Computed values

PBEsol+D3(BJ) run on rhombohedral Ag₅H₄F [R-3m] (remark: doubtful: it includes the strain energy of another functional's geometry) finished: formation energy = 0.0 eV per atom